First-principles data

LDA+U gives RbCoO2 (P63/mmc) a harmonic mean of the directional hole effective masses of 2.694 m_e, a G_H of 92.72 GPa, an E_Hill of 232.6 GPa, an elastic stiffness coefficient c11 of 326.9 GPa and an elastic stiffness coefficient c12 of 94.82 GPa.
rVV10 gives monoclinic C2H6Cl2SO (P21) (remark: doubtful) a harmonic mean of the directional hole effective masses of 2.268 m_e.
r2SCAN-L predicts that triclinic C10H5Cl2NO2 (P-1) (at 2 GPa) (remark: doubtful) has a harmonic mean of the directional hole effective masses of 4.903 m_e.
PBEsol predicts that rhombohedral CdPb3S2Se2 (R3m) (biaxially strained by -1.5% in the (11-20) plane) has a harmonic mean of the directional hole effective masses of 0.242 m_e, an energy difference ΔE with respect to the unstrained lattice of 3.398 meV per atom and a mean in-plane stress (negative in compression) of -1.404 GPa.
PBEsol gives β-NaFeO2-type ZnGeN2 (+2.25% strain along [100], no Poisson relaxation) a harmonic mean of the directional hole effective masses of 0.531 m_e, an energy difference ΔE with respect to the unstrained lattice of 5.193 meV per atom and a σ (uniaxial, tension positive) of 7.016 GPa.
r2SCAN gives BaScCuSe3 (Cmcm) (+3% uniaxial strain along [100]) a harmonic mean of the directional hole effective masses of 0.489 m_e, an energy difference ΔE with respect to the unstrained lattice of 6.263 meV per atom and a σ (uniaxial, tension positive) of 2.800 GPa.
r2SCAN gives tetragonal ZnBeTe2 (I-42d) a harmonic mean of the directional hole effective masses of 0.275 m_e.
SCAN predicts that orthorhombic InBPAs (Pmn21) has a harmonic mean of the directional hole effective masses of 0.211 m_e.
PBEsol gives tetragonal Mg4CsSbAs2 (P4/mmm) (biaxially strained by +2% in the (100) plane) a harmonic mean of the directional hole effective masses of 0.339 m_e, an energy difference ΔE with respect to the unstrained lattice of 3.631 meV per atom and a mean in-plane stress (negative in compression) of 1.130 GPa.
PBEsol predicts that orthorhombic TiCu2BaS4 (I222) (at 4.5 GPa) (remark: doubtful: the gap is so narrow that the bands may be inverted) has a harmonic mean of the directional hole effective masses of 0.201 m_e.
TASK gives CO2 (Pbcn) (at 6 GPa) (remark: doubtful) a harmonic mean of the directional hole effective masses of 2.339 m_e.
SG4 predicts that orthorhombic Ti4Sn3SrO12 (Amm2) (uniaxially strained by -1.5% along [010]) (remark: doubtful) has a harmonic mean of the directional hole effective masses of 0.848 m_e.
r2SCAN+D3(BJ) predicts that orthorhombic C4H10N2O2 (Pnma) (biaxially strained by +0.8% in the (100) plane) has a harmonic mean of the directional hole effective masses of 3.204 m_e.
HSE06 predicts that monoclinic Hg2PdCs2Cl8 (C2/m) (at the lattice parameters of Rb2PdHg2Cl8) (remark: doubtful) has a harmonic mean of the directional hole effective masses of 3.610 m_e.
LDA gives Ga2Se2Te (I41md) (-1.5% biaxial strain in the (001) plane) a harmonic mean of the directional hole effective masses of 0.326 m_e, an energy difference ΔE with respect to the unstrained lattice of 2.714 meV per atom and a mean in-plane stress (negative in compression) of -1.097 GPa.
rVV10 predicts that triclinic C14H12O8S4 (P-1) has a harmonic mean of the directional hole effective masses of 2.092 m_e.
SCAN predicts that TiSi2O6 (C222) (at 5 GPa) has a harmonic mean of the directional hole effective masses of 1.988 m_e.
TASK predicts that LaSH (P-6m2) (at 9 GPa) has a harmonic mean of the directional hole effective masses of 0.444 m_e.
LDA predicts that orthorhombic BTe (Fmm2) (+3.38% shear deformation between [010] and [100]) (remark: doubtful) has a harmonic mean of the directional hole effective masses of 0.287 m_e.
MGGAC predicts that SrCuSF (P4/nmm) (remark: doubtful) has a harmonic mean of the directional hole effective masses of 1.247 m_e.
r2SCAN predicts that monoclinic Be3MgGe4P8 (C2) has a harmonic mean of the directional hole effective masses of 0.312 m_e.
rVV10 predicts that orthorhombic CH4N2Se (P21212) (at 2 GPa) has a harmonic mean of the directional hole effective masses of 0.946 m_e.
r2SCAN+D3(BJ) gives orthorhombic Ga2O3 (Pnma) (+2.25% strain along [100], no Poisson relaxation) a harmonic mean of the directional hole effective masses of 3.579 m_e, an energy difference ΔE with respect to the unstrained lattice of 4.859 meV per atom and a σ (uniaxial, tension positive) of 6.546 GPa.
PBEsol predicts that rhombohedral Ga2InSc2N5 (R3m) has a harmonic mean of the directional hole effective masses of 0.479 m_e.